First-principles data

When MgVO3 in Cmcm is calculated with r2SCAN+U (remark: the magnetic order is undecided), the total magnetic moment per atom is 0.0 μB/atom.
We ran DFT (PBEsol) on Hf7N in P63/mmc and found that its total magnetic moment per atom is 0.0 μB/atom.
We ran DFT (r2SCAN) on LaThB4C2 in R-3m and found that its total magnetic moment per atom is 0.0 μB/atom.
When BiRh2Te3 in Pc is calculated with DFT (PBEsol), the total magnetic moment per atom is 0.0 μB/atom.
When PdCrO2 delafossite is calculated with DFT (r2SCAN), the total magnetic moment per atom is 0.0 μB/atom.
When GaTh2GeTe2 in Immm is calculated with DFT (r2SCAN), the total magnetic moment per atom is 0.0 μB/atom.
When Ti2Si2O7 in C2/m is calculated with r2SCAN+U, the total magnetic moment per atom is 0.0 μB/atom.
We ran DFT (r2SCAN) on Na2PbSn(SO4)3 in P2_13 and found that its total magnetic moment per atom is 0.0 μB/atom.
When RaMgCl4 in I41/a is calculated with r2SCAN+rVV10, the total magnetic moment per atom is 0.0 μB/atom.
When Nb7SeS2 in C2/m is calculated with DFT (r2SCAN), the total magnetic moment per atom is 0.0 μB/atom.
We ran DFT (r2SCAN) on Y8Ru3Pd21 in Fm-3m (remark: the magnetic order is undecided) and found that its total magnetic moment per atom is 0.0 μB/atom.
We ran DFT (r2SCAN) on FeCo3Ga2 in P4/mmm and found that its total magnetic moment per atom is 0.9 μB/atom.
When Sc10C4O7 in P-1 is calculated with DFT (r2SCAN), the total magnetic moment per atom is 0.0 μB/atom.
We ran r2SCAN+rVV10 on Zn2GeTe4 in I-4 and found that its total magnetic moment per atom is 0.0 μB/atom.
We ran DFT (r2SCAN) on Hg2Sc4N3 in P-3m1 and found that its total magnetic moment per atom is 0.0 μB/atom.
We ran DFT (PBEsol) on Hf2Fe3Si in P6_3/mmc and found that its total magnetic moment per atom is 0.6 μB/atom.